Computed values

Within HSE06 ΔSCF on r2SCAN geometries, Cl on O's site next to interstitial H in Cu2O (space group Pn-3m) (charge -2, atom: O with 5 Cu at 1.86 to 2.34 Å, part of the defect) (remark: such values missed their lab check) is found to have an O 1s core-level binding energy shift from the defect-free crystal of -2.78 eV.

Within binary-encounter-Bethe (BEB) theory on G0W0 levels//ωB97X-D3(BJ), gaseous InCpMe2 (name: (cyclopentadienyl)dimethylindium) (remark: not checked against measurements) is found to have a total electron-impact ionization cross section at 70 eV of 23.9 Å², a total electron-impact ionization cross section at 100 eV of 23.1 Å², a total electron-impact ionization cross section at 200 eV of 18.3 Å², a total electron-impact ionization cross section at 500 eV of 10.8 Å² and a total electron-impact ionization cross section at 1000 eV of 6.56 Å².

Within HSE06, V_N near the Si3N4/Al0.25Ga0.75N interface on the polar faces of Al0.25Ga0.75N (interface 1, metal-polar (0001) surface of Al0.25Ga0.75N adjoining Si3N4: site 3.9 Å within Al0.25Ga0.75N, bonded to 4 Ga) (remark: one site in one model; this method missed its lab check) is found to have a 69Ga isotropic hyperfine interaction at the main spin-bearing atom, charge state +2 of 90.8 MHz.

Within TASK, Ga on Al's site near the interface of amorphous Al2O3 on amorphous InGa3Zn2O8 (1.8 Å into the amorphous Al2O3 from interface 1, at a site bonded to 4 O) (remark: one site in one model; shallow levels aren't counted) is found to have a stable charge q between the valence and conduction band edges of a-InGa3Zn2O8 of 0.00 e.

Within HSE06 ΔSCF on r2SCAN+rVV10 geometries, an O atom (bonded to N) of intact adsorbed N2O on clean anatase TiO2(101) (surface coverage 0.86 nm⁻²) (remark: less sure, as electrons probably drifted into a level that the hole pulls down) is found to have a BE(O 1s) relative to E_vac of the surface prior to adsorption (single-line experimental calibration) of 540.80 eV and a ΔBE(O 1s) vs. the substrate peak of 5.16 eV.

Within ωB97M-V//ωB97X-D3(BJ), the gas-phase reaction Nb((CH3)3CN)(N(CH3)2)3 + N2H4 → Nb((CH3)3CNH)(N(CH3)2)3(NH2NH) is found to have a κ_Eckart (highest TS, 100 °C) of 6.7, a κ_Eckart (highest TS, 200 °C) of 2.9, a κ_Eckart (highest TS, 300 °C) of 2 and a κ_Eckart (highest TS, 400 °C) of 1.6.

A Ti atom (in Cl3Ti; bonded to 3 Cl, and to 2 Ge and 2 Si of the surface) of reacted TiCl4 (split into Cl3Ti (on Ge and Si) and Cl (on Si)) on p(2×2) asymmetric-dimer phase of clean Si0.5Ge0.5(100) (surface coverage 0.82 nm⁻²) was studied in PBEsol ΔSCF on r2SCAN+rVV10 geometries (remark: not checked against measurements; one random arrangement of the alloy; other products may be lower; less sure, as electrons probably drifted into a level that the hole pulls down; less sure for a transition metal in a compound), where its titanium 2p3/2 core-electron binding energy shift (ΔCEBE) from Ti bonded to 4 Cl in gaseous TiCl4 equals -4.27 eV.

Within r2SCAN, a Ga atom (bonded to 5 O; to 6 O without the defect; 3.90 Å from the defect) at an O vacancy (charge +2; the missing O was bonded to 3 Ga; nearest metals Ga at 1.9 Å, Ga at 2.1 Å, Ga at 2.4 Å, Ga at 3.5 Å and Ga at 3.5 Å) in amorphous Ga2O3 (remark: such values missed their lab check; a learned potential made the glass) is found to have a gallium-71 quadrupolar coupling C_Q of 14.5 MHz and an electric-field-gradient (EFG) asymmetry η of 0.70.

A random distribution of Si on the Al sublattice of cubic Al1 Ir1 (space group Pm-3m, #221) (11.8 defects per 100 lattice sites, i.e. 24% of the Al sublattice) was studied in PBEsol (remark: a cell changed shape, which a film might not allow), where its r.m.s. atomic displacement √⟨u²⟩ relative to the lattice sites equals 0.09 angstrom and its largest eigenvalue of the strain tensor relative to the volume-matched perfect crystal, in any cell, accurate to within 2 points equals 8.2 %.

Within r2SCAN, cleavage along the (10-14) plane of hexagonal C1 Si1 (space group P63mc, #186) (polytype: 4H, atomic plane spacing at cut: 0.16 Å, terminations: Si on one face, C on the other) (remark: may depend on the slab's thickness) is found to have a largest local moment μ_max in the unrelaxed, widely separated halves of 0.86 μ_B.

Within PBEsol on HSE06 geometries, the vacancy–B complex (V_N–B_N) in hexagonal BN (lattice parameters fixed at measured values, defect charge 0, total spin 1/2, approximate point group Cs) is found to have a total spin population on the B atoms of 0.81 electrons and a total spin population on the N atoms of 0.19 electrons.

the aqueous-phase scission of the Si-C linkage by HF2⁻ in the Si(OH)3-CH3 cluster representing an organosilicate low-κ dielectric (1 extra explicit H2O, 1 M etchant, associative mechanism) was studied in ωB97M-V/C-PCM//B3LYP-D4 (remark: this method missed its lab check; with so few waters the separated reactants lie too high, so the etchant seems too reactive), where its Gibbs free energy of association of the separated reactants into the reactant complex at 25 °C equals 6.3 kJ/mol, its Gibbs energy of activation Δ‡G for TS1 measured from the isolated reactants (formation of the Si-F bond, 25 °C) equals 57.6 kJ/mol, its ΔGIM relative to the sum of the isolated reactants (adduct intermediate, T = 25 °C) equals 38.9 kJ/mol, its G_rel(TS2) at 25 °C (Si–C bond rupture and H transfer, separated reactants = 0) equals 155.1 kJ/mol and its ΔG of the product complex vs. separated reactants (25 °C) equals -85.1 kJ/mol.

The band of the Sn-O stretch of OH bonded to Sn (the lower in wavenumber of 2 such; one mode per cell) at the reacting site before the step Sn-O-H* + HfCl4 → Sn-O-HfCl3* + HCl (earlier: SnCl4 binds at O-H and loses Cl as HCl, then H2O replaces the grafted group's Cl with OH, releasing HCl (three times)) on SiO2(101) (α-cristobalite, 4.9 single silanols/nm²) (cell area 1.6 nm²) was studied in rev-vdW-DF2, where its mean bond length ⟨r⟩ of the stretching bonds equals 2.007 angstrom.

An O atom (bonded to 3 Ga at 1.86 to 1.96 Å) in amorphous Ga-Zn mixed oxide with a molar Ga-to-Zn ratio of 5:1 (no defects, quench #7) was studied in HSE06 on r2SCAN geometries (remark: such values missed their lab check; a learned potential made the glass), where its nuclear quadrupole coupling constant C_Q of ¹⁷O equals 7.13 MHz.

the elementary step cyclo[CH2CH2CH2CH2CH2CH2CH2CH2]* → cyclo[CH2CH2CH2CH2CH2CH2CH2CH]* + H* on the Pt(111) surface was studied in r2SCAN+rVV10//rev-vdW-DF2 (remark: the same calculation in rev-vdW-DF2 missed its lab check), where its activation energy from the adsorbed reactant equals 0.63 eV and its apparent activation energy relative to the gas-phase reactant equals -0.45 eV.

Within LAK on r2SCAN geometries, an O atom (neighbours Zn at 1.91 Å (which has 4 O), Zn at 1.94 Å (3 O), Zn at 2.00 Å (3 O), In at 2.16 Å (5 O); 2.59 Å from the defect) at an O vacancy holding one H (charge +1; as H on metal; the missing O was bonded to 1 In and 3 Zn; nearest metals Zn at 2.0 Å, Zn at 2.1 Å, In at 2.4 Å, Zn at 2.8 Å and Zn at 3.4 Å) in amorphous In-Zn mixed oxide with a molar In-to-Zn ratio of 1:3 (remark: such values missed their lab check; a learned potential made the glass) is found to have a nuclear quadrupole coupling constant C_Q of ¹⁷O of -1.47 MHz and an electric-field-gradient (EFG) asymmetry η of 0.80.

An O atom (bonded to 1 Ga and 3 Zn at 1.90 to 2.25 Å) in amorphous mixed oxide of indium, gallium and zinc in the atomic proportions 1:1:4 (no defects, quench #5) was studied in r2SCAN (remark: such values missed their lab check; a learned potential made the glass; the sign means little, as η is near 1), where its nuclear quadrupole coupling constant C_Q of ¹⁷O equals -2.91 MHz and its electric-field-gradient (EFG) asymmetry η equals 0.98.

The reaction PbI* + F* → Pb vacancy + PbFI(g) at a top Pb atom (originally bonded to 7 F) on beta-PbF2 (111) (1.35 nm² surface cell) was studied in ωB97M-V//r2SCAN+rVV10 (remark: not checked against measurements; may include a rearrangement of the surface; the vacancy's form may be peculiar to r2SCAN+rVV10), where its energy required for desorption of the etch product equals 2.99 eV.

Within RPBE//rev-vdW-DF2, the reaction Ru(acac)2* → Ru(CH3C(O)CHC(CH2)O)(acac)* + H* on Al/Ru-terminated RuAl(110) (acac: acetylacetonate) is found to have an activation energy from the adsorbed reactant of 0.25 eV.

Within r2SCAN+rVV10, the band of the symmetric C-H stretch of CH3 bonded to N (3 modes per cell) at the reacting site after the step Ta(NMe2)5 → Ta(NMe2)4* + NMe2* on adsorbate-free Ru(0001) (cell area 1.0 nm²) (remark: such values missed their lab check in r2SCAN+rVV10; the product may have lower forms) is found to have a lowest harmonic normal-mode frequency within the band of 2896 cm⁻¹ and a highest harmonic normal-mode frequency within the band of 2913 cm⁻¹.

gaseous TaI (name: tantalum monoiodide) was studied in G0W0@ωB97X-D3(BJ)//ωB97X-D3(BJ) (remark: not checked against measurements; a ground state's spin is unsure), where its electron binding energy of occupied level 7, numbered downward from the highest with degenerate levels taken together equals 11.2 eV and its electron binding energy of occupied level 8, numbered downward from the highest with degenerate levels taken together equals 20.4 eV.

C2H2 on Al-terminated D0₂₃-ZrAl3(110) was studied in detailed balance with unit sticking on rev-vdW-DF2 (remark: this method missed its lab check on binding energies), where its log10 k_des(200 °C) in s⁻¹ equals -9.3, its log10 k_des(300 °C) in s⁻¹ equals -4.7 and its log10 k_des(400 °C) in s⁻¹ equals -1.4.

Within r2SCAN ΔSCF on r2SCAN+rVV10 geometries, a surface O atom (bonded to 2 Zr, and to Hf of the adsorbate; 0.1 Å below the adsorbate-free surface's top heavy atom; one of 2 alike) beside the adsorbed product of the step O-H* + O-Hf(NEtMe)3* → (O)2Hf(NEtMe)2* + HNEtMe (earlier: Hf(NEtMe)4 binds at O-H and loses NEtMe as HNEtMe) on hydroxylated monoclinic ZrO2 (001) facet with 7.5 μ-OH groups per nm² (surface coverage 0.93 nm⁻²) (remark: its lab check passed, but had no case like this; the product may have lower forms) is found to have a BE(O 1s) relative to E_vac of the surface prior to adsorption (single-line experimental calibration) of 534.82 eV, a ΔBE(O 1s) vs. the substrate peak of -0.20 eV, an O 1s BE shift from the substrate line (initial-state part only) of -0.32 eV and an O 1s XPS shift due to final-state effects, measured from the substrate's own peak of 0.12 eV.

The reaction Cu* + Cl* + Htfac(g) → Cu vacancy + Cu(tfac)(g) + HCl(g) (tfac = trifluoroacetylacetonate) at a top Cu atom (originally bonded to 3 Cl) on (110) surface of CuCl (1.60 nm² surface cell) was studied in rev-vdW-DF2//r2SCAN+rVV10 (remark: r2SCAN+rVV10 missed its lab check on which materials etch; the whole slab distorted, so it may not be the real surface), where its energy of the overall reaction per atom removed equals 2.67 eV.

Within HSE06-D3(BJ)//r2SCAN+rVV10, the etch reaction SnF4(s) + 4 HBr(g) → SnBr4(g) + 4 HF(g) of bulk SnF4 crystal (space group I4/mmm) (remark: only r2SCAN+rVV10 has a lab check's verdict) is found to have an energy of the overall reaction per atom removed of -0.88 eV.

Within PBEsol, copper diffusion along the Σ5 (310)[001] symmetric tilt grain boundary in fcc rhodium (remark: the same calculation in r2SCAN missed its lab check; may depend on the cell's width) is found to have an Em^[001] (Cu interstitial/interstitialcy) of 1.67 eV and an Em^[1-30] (Cu interstitial/interstitialcy) of 1.05 eV.

orthorhombic Ga1 Pt1 Sc1 (space group Pnma, #62) ((111) surface orientation, [1-10] transport direction, no grain boundaries, purely diffuse surface scattering) was studied in r2SCAN + a Boltzmann size-effect model (remark: not checked against measurements; its bulk resistivity comes from a calculation that missed its lab check), where its ρ_film (5 nm, 295 K) equals 36.2 uOhm cm, its ρ_film (10 nm, 295 K) equals 29.7 uOhm cm and its ρ_film (20 nm, 295 K) equals 26.4 uOhm cm.

O substituting for N at the (10-12) twin boundary in WC-type TaN (substituting for N 0.2 Å from the boundary plane, one solute atom per 0.69 nm²) was studied in r2SCAN (remark: not checked against measurements), where its energy of the segregated solute minus that of the solute on a substitutional site in bulk TaN equals -1.20 eV.

Within PBEsol on HSE06 geometries, the O–N complex (O_N–N_O) in sinoite (Si2N2O) (charge +1, spin 1/2, about C1 symmetry, nucleus: Si with 3 N at 1.66 to 1.70 Å and 1 O at 1.78 Å, 1.66 Å from the atom with the most spin) is found to have an integrated spin magnetization in the atom's Voronoi volume of 0.002 electrons.

Within r2SCAN, the 13 O atoms (those within 4 Å of the defect) at an O vacancy (charge +2; the missing O was bonded to 3 In and 1 Ga; nearest metals In at 2.3 Å, In at 2.3 Å, Ga at 2.5 Å, In at 2.9 Å and Ga at 3.6 Å) in amorphous In-Ga mixed oxide with a molar In-to-Ga ratio of 1:2 (remark: not checked against measurements; a learned potential made the glass; includes a lasting rearrangement of the glass; without the cell's charged background, about 0.2 eV higher per unit of positive charge) is found to have a mean O 1s ΔBE (initial state, same atoms, defective minus defect-free) of 0.28 eV.

Within ωB97M-V/SMD//B3LYP-D4, the first TS of acid hydrolysis of the Si–O bond of SiF3–OSiH3 (SiO2 cluster model) with H3O⁺ in aqueous solution (no further explicit waters, etchant at 1 mol/L, associative path; at this point: Si-O forms and H transfer) is found to have a Si-O WBO (bond to leaving group) of 0.59, an intrinsic atomic orbital (IAO) charge on the Si center of 2.15 e, a charge of the departing O atom in the intrinsic atomic orbital basis of -0.82 e and a Wiberg bond order (WBO) of the forming silicon–oxygen bond of 0.15.

Within r2SCAN, a Zn atom (bonded to 5 O; 3.06 Å from the defect) at an O vacancy (charge 0; the missing O was bonded to 2 Ga and 1 Zn; nearest metals Ga at 1.4 Å, Ga at 1.5 Å, Zn at 2.1 Å, Zn at 3.1 Å and Ga at 3.1 Å) in amorphous Ga-Zn mixed oxide with a molar Ga-to-Zn ratio of 2:1 (remark: not checked against measurements; a learned potential made the glass; with the core hole its sign may differ) is found to have an initial-state Zn 1s core-level shift (CLS) from the mean Zn binding energy in the defect-free film of -0.17 eV and an initial-state chemical shift of the Zn 1s XPS binding energy from the same atom's defect-free value of -0.05 eV.